{"compound": "amorphous ternary oxide containing indium and zinc in a mole ratio of 1 to 5", "system": "O atom (neighbours Zn at 1.90 Å (which has 3 O), Zn at 1.94 Å (4 O), Zn at 1.98 Å (4 O), Zn at 2.03 Å (4 O); 3.02 Å from the defect) at an O vacancy (charge 0; the missing O was bonded to 1 In and 3 Zn; nearest metals In at 2.1 Å, Zn at 2.2 Å, Zn at 2.5 Å, Zn at 2.7 Å and Zn at 3.1 Å), 1 eV broadening, energy scale calibrated to ZnO's measured peak", "method": "r²SCAN with a full core hole", "remark": "such values missed their lab check; a learned potential made the glass; it may ionize in a larger cell", "onset of the O K-edge absorption (where the cross-section reaches 0.25 Mb) [eV]": 531.96, "centroid of the O K-edge absorption (over 528 to 548 eV) [eV]": 538.69, "peak energy of the O K-edge absorption (the only peak) [eV]": 537.7}
{"compound": "low-density amorphous InGaZnO4 (4.75 g/cm³)", "system": "O atom (neighbours Ga at 1.83 Å (which has 4 O), Zn at 2.00 Å (4 O), In at 2.06 Å (5 O)), defect-free, quenched sample 7, 1 eV broadening, energy scale calibrated to ZnO's measured peak", "method": "r²SCAN with half a core hole", "remark": "such values missed their lab check; a learned potential made the glass", "onset of the O K-edge absorption (where the cross-section reaches 0.25 Mb) [eV]": 532.14, "centroid of the O K-edge absorption (over 528 to 548 eV) [eV]": 538.72, "peak energy of the O K-edge absorption (1st of 4 peaks) [eV]": 535.6, "peak energy of the O K-edge absorption (2nd of 4 peaks) [eV]": 537.5, "peak energy of the O K-edge absorption (3rd of 4 peaks) [eV]": 544.1, "peak energy of the O K-edge absorption (4th of 4 peaks) [eV]": 546.9}